Calculated properties

DFT-r2SCAN gives orthorhombic Hf6MnZn5 [Immm, #71] a bulk resistivity times mean free path along the axis where the product is largest of 34.0 ×10⁻¹⁶ Ω m².